Simulation summary

| compound | space group | system | functional | remark | result |
|---|---|---|---|---|---|
| monoclinic IGZO (InGaZnO4) | Cm, monoclinic | - | DFT (r2SCAN) | - | energy at which optical absorption first reaches 10 per micrometre 3.761 eV; reflectance R at λ = 589 nm 11.94 %; index of refraction at 589 nm 2.052; imaginary part of the refractive index at 589 nm 0.081; index of refraction at 193 nm 2.059; imaginary part of the refractive index at 193 nm 0.548 |
| rhombohedral BaAgZn2 | R3m, rhombohedral | - | GAM | - | DOS within ~0.4 eV of EF 0.617 states/eV per atom |
| tetragonal Hf2WSi2 | P4/mbm, tetragonal | - | hybrid DFT (HSE06) | - | elastic tensor component C33 283.6 GPa; elastic tensor component C44 156.8 GPa; νH 0.241; polycrystalline P-wave velocity 5.435 km/s; S-wave velocity of the polycrystalline material 3.173 km/s; Debye temperature from elastic constants 411.4 K |
| rhombohedral TiV7 | R-3m, rhombohedral | neutral vacant vanadium site (next to 1 Ti and 13 V), 32-atom cell, Ti-rich | hybrid DFT (HSE06) | doubtful: it includes the strain energy of another functional's geometry | E_form 1.73 eV |
| HfSc5Rh4In6 | Amm2 | - | DFT (PBEsol) | - | formation energy -0.68 eV/atom |
| rhombohedral In2Al3P4Sb(11-20) surface | R3m, rhombohedral | 6.1 Å film | DFT (r2SCAN) | - | valence band maximum below the vacuum level 5.29 eV |
| hcp cobalt | - | substitutional Hf atom, 1 in 36 | DFT-LDA | - | DOS within ~0.4 eV of EF 1.170 states/eV per atom; spin polarization around the Fermi energy -36.87 %; largest local spin magnetic moment μ_spin 1.612 μB |
| monoclinic Mg4Y3Cu2 | C2/m, monoclinic | - | hybrid DFT (HSE06) | doubtful | DOS within ~0.2 eV of EF 0.437 states/eV per atom |